Computed values

## MgAg$_2$GeSe$_4$ (No. 82)
r2SCAN+rVV10 results
elastic tensor component C$_{16}$: 0.6 GPa